Computed values

Formula  Symmetry  Case  Functional  Longest Se bond length in the first coordination shell [Å]  Mean transverse normal strain [%]
ZnCdIn4Se8  C2  +1% strain applied along the [001] axis  r2SCAN  2.655  -0.256